First-principles data

MACE-MPA-0 (machine-learned potential) predicts that Zn3Au [No. 221] (remark: without LO-TO splitting) has a highest Γ-point phonon frequency of 147 cm⁻¹.

r2SCAN meta-GGA predicts that VNb2N3 [No. 164] has a calculated E_g of 0.0 eV.